compound & space group & theory & cell volume per atom [Å^3/atom] \\
\hline
TiMoZn$_{4}$ & P4/mmm, No. 123 & DFT-r2SCAN & 14.4 \\
SrMg$_{2}$O$_{3}$ & Immm, No. 71 & rigid-ion Morse (force field) & 12.4 \\
HfV$_{3}$S$_{6}$ & R-3, No. 148 & DFT-HSE06 & 19.5 \\
Li$_{8}$Al & I4/mmm, No. 139 & HSE03 & 18.7 \\